Computed values

Formula	System	Method	Remark	Core-level Mo 3d5/2 binding energy (from the Fermi level, calibrated to one measured line) [eV]	Core-level Mo 3d5/2 binding-energy shift (relative to the substrate's own line) [eV]
bare Mo(110) surface	surface Mo atom (bonded to 10 Mo, and to 2 C and Ru of the adsorbate; 0.1 Å below the adsorbate-free surface's top heavy atom) beside intact adsorbed tricarbonyl(2,3-dimethylbutadiene)ruthenium, areal coverage of 0.89 per square nanometer	PBEsol ΔSCF on r²SCAN+rVV10 geometries	its lab check passed, but had no case like this; at best metastable, as a reacted form is lower	227.46	-0.43